Compound & Symmetry & Method & Frequency of the lowest Γ-point optical mode (negative values denote imaginary frequencies) [cm-1] \\
\hline
ZrCoNiSi$_{2}$ & I$\bar{4}$m2 & PET-OMat-S (machine-learned potential) & 159.5 \\